Crystal & Case & Functional & Remark & Energy of the highest filled state with respect to the polar Pca2_1 phase's, with the anions as the alignment reference [eV] & CBM relative to the polar Pca21 phase's CBM, anion-aligned [eV] \\
\hline
tetragonal (P42/nmc) Hf0.5Zr0.5O2 with Zn on 3.12% of the cation sites and compensating vacancies on 1.56% of the O sites & stress-free, one quasi-random Zr16Hf15ZnO63 cell & HSE06 on r²SCAN+rVV10 geometries & not checked against measurements & -0.17 & 0.38 \\
tetragonal (P42/nmc) Hf0.5Zr0.5O2 with Lu on 12.5% of the cation sites and Nb on 12.5% of the cation sites & stress-free, one quasi-random Hf12Zr12Lu4Nb4O64 cell & HSE06 on r²SCAN+rVV10 geometries & not checked against measurements & -0.09 & 0.12 \\
P21/c monoclinic phase of ZrO$_2$ with Pb dopants at 9.38% of cation sites and charge-neutralizing O vacancies at 4.69% of sites & stress-free, Zr$_{29}$Pb$_3$O$_{61}$ SQS supercell, one configuration & HSE06 on r²SCAN+rVV10 geometries & not checked against measurements & 0.11 & 0.05 \\
antipolar orthorhombic (Pbca) HfO2 with Lu on 6.25% of the cation sites and Ta on 6.25% of the cation sites & stress-free, one quasi-random Hf28Lu2Ta2O64 cell & HSE06 on r²SCAN+rVV10 geometries & not checked against measurements & -0.12 & -0.10 \\
tetragonal (P42/nmc) Hf0.5Zr0.5O2 with Y on 18.8% of the cation sites and compensating vacancies on 4.69% of the O sites & stress-free, one quasi-random Hf13Zr13Y6O61 cell & HSE06 on r²SCAN+rVV10 geometries & not checked against measurements; the polar phase is strongly distorted; a more distorted form of the stress-free polar phase is lower; the tetragonal cell is distorted, and is tetragonal only on average; nearer to cubic than to tetragonal & -0.06 & 0.17 \\
indium-doped HfO$_2$, antipolar orthorhombic phase (Pbca), 18.8% of cation sites doped, 4.69% of oxygen sites vacant as compensation & stress-free, Hf$_{26}$In$_6$O$_{61}$ SQS supercell, one configuration & HSE06 on r²SCAN+rVV10 geometries & not checked against measurements & -0.06 & -0.03 \\
non-polar orthorhombic (Pbcn) ZrO2 with Sc on 12.5% of the cation sites and Ta on 12.5% of the cation sites & stress-free, one quasi-random Zr24Sc4Ta4O64 cell & HSE06 on r²SCAN+rVV10 geometries & not checked against measurements & -0.35 & 0.22 \\
monoclinic (P21/c) Hf0.5Zr0.5O2 with Dy on 18.8% of the cation sites and compensating vacancies on 4.69% of the O sites & stress-free, one quasi-random Hf13Zr13Dy6O61 cell & HSE06 on r²SCAN+rVV10 geometries & not checked against measurements; the polar phase is strongly distorted; a more distorted form of the stress-free polar phase is lower; 4f levels left out & -0.06 & -0.13 \\
lead-doped ZrO$_2$, antipolar orthorhombic phase (Pbca), 3.12% of cation sites doped, 1.56% of oxygen sites vacant as compensation & stress-free, Zr$_{31}$PbO$_{63}$ SQS supercell, one configuration & HSE06 on r²SCAN+rVV10 geometries & not checked against measurements & 0.01 & 0.01 \\
antipolar orthorhombic (Pbca) Hf0.25Zr0.75O2 with uncompensated vacancies on 6.25% of the O sites & stress-free, one quasi-random Zr24Hf8O60 cell & HSE06 on r²SCAN+rVV10 geometries & not checked against measurements & -0.47 & 0.02 \\
ZrO$_2$, antipolar o-phase (Pbca), Al on 6.25% of cation sites, 1.56% of O sites vacant for charge compensation and another 3.12% of O sites vacant without compensation & stress-free, Zr$_{30}$Al$_2$O$_{61}$ SQS supercell, one configuration & HSE06 on r²SCAN+rVV10 geometries & not checked against measurements & -0.19 & 0.24 \\
antipolar orthorhombic (Pbca) HfO$_2$ co-doped with 12.5 cat.% In and 12.5 cat.% Nb & stress-free, Hf$_{24}$In$_4$Nb$_4$O$_{64}$ SQS supercell, one configuration & HSE06 on r²SCAN+rVV10 geometries & not checked against measurements & -0.03 & -0.11 \\
tetragonal (P42/nmc) Hf0.25Zr0.75O2 with uncompensated vacancies on 3.12% of the O sites & stress-free, one quasi-random Zr24Hf8O62 cell & HSE06 on r²SCAN+rVV10 geometries & not checked against measurements & 0.47 & 0.20 \\
monoclinic (P21/c) Hf0.5Zr0.5O2 with Ge on 6.25% of the cation sites and uncompensated vacancies on 3.12% of the O sites & stress-free, one quasi-random Hf15Zr15Ge2O62 cell & HSE06 on r²SCAN+rVV10 geometries & not checked against measurements & 0.23 & -0.17 \\
non-polar orthorhombic (Pbcn) HfO2 with La on 6.25% of the cation sites and Nb on 6.25% of the cation sites & stress-free, one quasi-random Hf28La2Nb2O64 cell & HSE06 on r²SCAN+rVV10 geometries & not checked against measurements & -0.28 & 0.18 \\
monoclinic (P21/c) HfO2 with Si on 3.12% of the cation sites & stress-free, one quasi-random Hf31SiO64 cell & HSE06 on r²SCAN+rVV10 geometries & not checked against measurements & 0.09 & -0.33 \\